We ran MS1 on TaRhRu2 (No. 119) and found that its density of states within about 0.2 eV of the Fermi level is 0.837 states/eV per atom and its mean Fermi velocity is 4.388 10⁵ m/s.

When Ta3Tl (No. 123) (at 3 GPa) is calculated with GGA-PBEsol, the density of states within about 0.2 eV of the Fermi level is 0.517 states/eV per atom and the mean Fermi velocity is 3.756 10⁵ m/s.

When RbNa2As (No. 225) is calculated with SevenNet-l3i5 (machine-learned potential), the longitudinal speed of sound in a polycrystal is 3.174 km/s, the transverse speed of sound in a polycrystal is 1.481 km/s and the elastic Debye temperature is 164.5 K.

When CsPSSe2 (Immm) is calculated with r2SCAN meta-GGA, the hole mass (harmonic mean over directions) is 1.004 m_e.

We ran HSE12s on WAlB4 (No. 191) and found that its bulk modulus is 259 GPa.

We ran r2SCAN meta-GGA on Ca3AlO (No. 221) (+0.5% uniaxial strain along [110]) (remark: doubtful: the k-mesh, or the interpolation on it, may be too coarse; without LO-TO splitting) and found that its highest zone-center phonon frequency is 292 cm⁻¹.

When VCr (No. 221) is calculated with HSE06 hybrid DFT, the density of states within about 0.2 eV of the Fermi level is 0.678 states/eV per atom and the mean Fermi velocity is 6.820 10⁵ m/s.

We ran GGA-PBEsol on CdMg5S4Te2 (No. 156) and found that its elastic Debye temperature is 233.7 K.

We ran DD-r2SCANH on B4P2AsSb (No. 25) (at 5 GPa) and found that its computed band gap is 1.29 eV.

When HfPt2Ga (P63/mmc) (+0.75% biaxial strain in the (11-20) plane) is calculated with PET-OMAD-S (machine-learned potential) (remark: without LO-TO splitting), the highest zone-center phonon frequency is 218 cm⁻¹.

We ran HSE06 hybrid DFT on MgGe2S2Se (Immm) and found that its computed smallest direct gap is 1.348 eV.

We ran GW (G₀W₀@r2SCAN) on CdZn3Te4 (No. 160) (+1.5% uniaxial strain along [11-20]) and found that its computed smallest direct gap is 2.092 eV.

When fct iron platinum (+3% uniaxial strain along [100]) is calculated with MEAM (force field), the lowest optical phonon at the zone centre (negative if imaginary) is 177.8 cm⁻¹.

When InSbSnS (No. 160) is calculated with r2SCAN meta-GGA, the volume is 30.9 Å³ per atom.

When MnCo2Ga3 (No. 123) (-3.6% biaxial strain in the (110) plane) is calculated with PBEsol+SOC, the density of states within about 0.2 eV of the Fermi level is 0.445 states/eV per atom, the largest spin moment on one atom is 2.353 μB and the largest orbital moment on one atom, in size is 0.015 μB.

We ran GGA-PBEsol on Hg4Zn2S3Se3 (No. 156) (-2.25% biaxial strain in the (0001) plane, other dimensions held) and found that its lowest optical phonon at the zone centre (negative if imaginary) is 12.28 cm⁻¹.

We ran r2SCAN meta-GGA on Ge2MgS2Te (P3m1) and found that its formation energy is -0.49 eV per atom.

When Mg4Hg3O7 (No. 139) is calculated with GGA-PBEsol, the computed band gap is 0.00 eV.

We ran HSE06 hybrid DFT on Cs2CrF5 (No. 123) and found that its computed band gap is 4.98 eV.

We ran r2SCAN meta-GGA on vacancy-ordered double perovskite Cs2RuBr6 and found that its density is 4.523 g/cm³, its mean distance to the nearest neighbour is 2.791 Å, its lattice constant a is 10.75 Å and its mean distance from the Cs site to its 12 nearest neighbours is 3.806 Å.

When Ca2HgNSb (No. 123) is calculated with HSE06 hybrid DFT, the density of states within about 0.2 eV of the Fermi level is 0.174 states/eV per atom.

We ran DFT-LDA on vanadium monohydride (No. 66) (on the lattice of TaH) and found that its density of states within about 0.2 eV of the Fermi level is 0.504 states/eV per atom and its mean Fermi velocity is 3.136 10⁵ m/s.

When IrNi2GaB (P4/mmm) is calculated with vdW-DF-C09, the computed band gap is 0.00 eV.

When SiBiTe3 (P-31m) is calculated with rVV10, the lowest optical phonon at the zone centre (negative if imaginary) is 20.18 cm⁻¹.